Simulation summary

Compound & Case & Method & Remark & ⁹¹Zr isotropic hyperfine coupling constant [MHz] \\
\hline
baddeleyite (ZrO$_2$) & complex formed by zirconium-site germanium and zirconium-site scandium, charge 0, spin 1/2, about C1 symmetry, nucleus: Zr with 7 O at 2.08 to 2.22 Å, 3.17 Å from the atom with the most spin & DD-PBE0 on HSE06 geometries & a lower, rearranged state exists; the isotropic part is numerically unsure by about 3 MHz; the isotropic part lacks core polarization & 4.92 \\